DFT results

- GeSi3C3Sn [P3m1]: DFT (LDA) N(E) within ~0.4 eV of EF 0.147 states/eV per atom